compound & system & functional & remark & surface work function prior to functionalisation [eV] \\
\hline
pristine Ni(111) & ordered monolayer of the amine C4H11N (R-NH2 → RNH2*, R = butyl), packing density 5.5 molecules/nm², 2 per supercell & optB88-vdW on rev-vdW-DF2 geometries & not checked against measurements; noisy by about 0.05 eV & 5.38 \\
pristine Ta(110) & ordered monolayer of the carboxylic acid C13H10O2 (R-COOH → RCOO* + ½ H2, R = biphenyl-4-yl), packing density 4.35 molecules/nm², 2 per supercell & optB88-vdW on rev-vdW-DF2 geometries & not checked against measurements; noisy by about 0.05 eV & 4.99 \\